bare Ru(0001), C atom (in C2H6N; bonded to 3 H and N; C-N 1.45 Å) of the adsorbed product of the step Ta(NMe2)5 → Ta(NMe2)4* + NMe2*, coverage 0.99 per nm² by PBEsol ΔSCF on r2SCAN+rVV10 geometries (remark: not checked against measurements; the product may have lower forms) => C 1s BE shift (adsorbate-free surface WF added, ref. C bonded to 3 H and N in PDMAT gas) 0.20 eV
amorphous In-Ga-Zn oxide (In:Ga:Zn = 4:2:3), 11 O atoms (those within 4 Å of the defect) at interstitial H (charge -1; as H on metal; nearest metals In at 1.8 Å, Ga at 2.3 Å, Ga at 2.7 Å, Zn at 2.8 Å and Zn at 3.0 Å) by r2SCAN (remark: not checked against measurements; a learned potential made the glass; usually not the lowest form at this charge; without the cell's charged background, about 0.2 eV higher per unit of positive charge) => initial-state contribution to the mean oxygen 1s binding-energy shift from the same atoms in the absence of the defect -0.04 eV
C11b MoSi2(110) / 1 atomic plane of rock-salt TiN(001) / C11b MoSi2(110) junction, listed from the bottom up, matched at 6:12:6 surface cells, strained by up to 2.5%, each crystal's close-packed rows turned from the last one's by 3° then 3° by r2SCAN (remark: an idealized interface; a layer is distorted or partly rebuilt) => interplanar spacing across the interface between TiN and the upper MoSi₂ 2.46 Å, minimum N–Si separation across the TiN/upper MoSi₂ interface 1.82 Å, minimum N–Mo separation across the TiN/upper MoSi₂ interface 2.19 Å, minimum Ti–Si separation across the TiN/upper MoSi₂ interface 2.48 Å, minimum Ti–Mo separation across the TiN/upper MoSi₂ interface 2.77 Å
surface dissociation step CH₃NCH₂* + * → CH₃NCH* + H* on Al/Ni-terminated NiAl(110) by harmonic transition-state theory on r2SCAN+rVV10//rev-vdW-DF2 (remark: the same calculation in rev-vdW-DF2 missed its lab check on barriers) => log10 of the forward rate constant in s⁻¹ at 200 °C 11.6, log10 of the forward rate constant in s⁻¹ at 300 °C 11.9, log10 of the forward rate constant in s⁻¹ at 400 °C 12.1, common logarithm of the rate constant of the back reaction in s⁻¹ per site, at 300 °C and unit coverages 7.4, log10 of the reactive uptake coefficient per gas-surface collision at T = 300 °C 0.0
gas-phase dissociative ionization e⁻ + TaCl4(acac) → TaCl4 + acac⁺ (rearranged) + 2 e⁻, acac: acetylacetonato by PBE0-D3(BJ)//ωB97X-D3(BJ) (remark: not checked against measurements) => reaction threshold energy from thermochemistry at 0 K 12.63 eV
alpha-quartz SiO₂, vacancy on the O sublattice adjacent to As at the Si position, net spin 0 μB at charge +1 and 1 μB at charge 0, in a metastable form at charge 0 by DD-r2SCAN (remark: one vibration describes it poorly; such values missed their lab check) => HR factor, q = +1, starting at the q = 0 geometry 85, energy of the effective phonon mode at charge +1, 1D configuration coordinate for the +1/0 transition 34 meV, energy of the effective phonon mode at charge 0, 1D configuration coordinate for the +1/0 transition 18 meV, PL FWHM (0 K, hole capture, initial charge 0) 0.54 eV
monoclinic HfO₂ (P2₁/c), H in an interstitial position adjacent to N at the O position, on the O site with 3 Hf neighbours at a mean 2.08 Å, net spin 0 μB at charge +2 and 1 μB at charge +1 by DD-r2SCAN (remark: a lower electronic state was found; one charge is never the lowest (negative U); one vibration describes it poorly; such values missed their lab check) => HR factor, q = +2, starting at the q = +1 geometry 39, energy of the effective phonon mode at charge +2, 1D configuration coordinate for the +2/+1 transition 78 meV, HR factor, q = +1, starting at the q = +2 geometry 110, energy of the effective phonon mode at charge +1, 1D configuration coordinate for the +2/+1 transition 33 meV
aqueous-phase scission of the tungsten–oxygen bond in WO₂(OH)-OWO₂OH (a molecular model for WO₃) by the OH⁻ ion, 1 further explicit water, etchant at 1 mol/L, hydrolysis by B3LYP-D4/C-PCM (remark: this method missed its lab check; the metal has fewer neighbors than in many solids, so may react far more easily than its film; the metal may hold too few waters; with so few waters the separated reactants lie too high, so the etchant seems too reactive; ωB97M-V's barriers on metals are below measured ones; forms with a further bridge, which can be much lower, were left out) => Gibbs free energy at 25 °C of the upper point relative to the lower point (points taken from the ωB97M-V barrier) 22.4 kJ/mol
a-HfO₂/a-InGaZn₄O₇ heterojunction, interface 1 by HISS (remark: one small model of the interface; the same calculation in HSE06 missed its lab check) => valence band maximum of amorphous InGaZn₄O₇ relative to that of amorphous HfO₂ -0.34 eV, electron barrier height from the amorphous InGaZn₄O₇ CBM to the amorphous HfO₂ CBM 3.30 eV
gas-phase reaction Al(N(CH3)2)2(EtCp) → Al(N(CH3)2)2 + EtCp by a collision-limit estimate on r2SCAN-D4//PBE0-D3(BJ) with Lindemann falloff (remark: not checked against measurements) => log10(k_max / s⁻¹) at 300 °C in 100 Pa N₂, with k_max an upper bound on the rate constant -5.6
an isolated pair of neutral Cu atoms, lowest electronic state found, relative to the separate atoms by scalar-relativistic MP2 (remark: not checked against measurements) => pair interaction energy at an interatomic distance of 0.9 Å 147.4 eV, pair interaction energy at an interatomic distance of 1 Å 89.59 eV, pair interaction energy at an interatomic distance of 1.1 Å 55.31 eV, pair interaction energy at an interatomic distance of 1.4 Å 11.28 eV, pair interaction energy at an interatomic distance of 1.5 Å 5.987 eV, pair interaction energy at an interatomic distance of 1.6 Å 2.653 eV
amorphous 1:3:6 indium-gallium-zinc oxide, O atom (neighbours Ga at 1.86 Å (which has 4 O), Ga at 1.86 Å (4 O), Zn at 2.06 Å (4 O); 2.3 Å from the defect) at an O vacancy (charge +2; the missing O was bonded to 1 In, 1 Ga and 1 Zn; nearest metals Ga at 2.3 Å, Zn at 2.4 Å, In at 2.5 Å, Ga at 2.7 Å and Zn at 3.2 Å) by LAK with a full core hole on r2SCAN geometries (remark: such values missed their lab check; a learned potential made the glass) => shift in the O K-edge absorption threshold with respect to the same atom without the defect 0.28 eV, shift in the center of gravity of the O K-edge absorption relative to the same atom without the defect 0.15 eV
bare Mo(110) surface, C atom (in C11H13Hf; bonded to H, 2 C and Hf; one of 9 alike) of reacted HfCp2Me2 (split into C11H13Hf (on Mo) and CH3 (on Mo)), coverage 0.89 per nm² by PBEsol ΔSCF on r2SCAN+rVV10 geometries (remark: its lab check passed, but had no case like this; other products may be lower) => C 1s BE (vs. E_F, one-point calibration to experiment) 284.78 eV
CHCHCCH–MoSi₂(110) adsorption system (tetragonal substrate, molybdenum/silicon surface termination) by r2SCAN+rVV10//rev-vdW-DF2 (remark: the same calculation in rev-vdW-DF2 missed its lab check) => E_f (vs. CH₄(g), H₂(g)) 4.40 eV
surface dissociation step PH₂* + * → PH* + H* on Co/Si-terminated CoSi(100) by harmonic transition-state theory on rev-vdW-DF2 (remark: this method missed its lab check on barriers) => log10 of the forward rate constant in s⁻¹ at 200 °C 10.6, log10 of the forward rate constant in s⁻¹ at 300 °C 11.1, log10 of the forward rate constant in s⁻¹ at 400 °C 11.4, common logarithm of the rate constant of the back reaction in s⁻¹ per site, at 300 °C and unit coverages 9.2
gas-phase dissociative electron attachment e⁻ + SiH3(iPr-amd) → SiH3⁻ + iPr-amd, iPr-amd: N,N'-diisopropylacetamidinato by ωB97M-V//ωB97X-D3(BJ) (remark: not checked against measurements) => reaction threshold energy from thermochemistry at 0 K 2.48 eV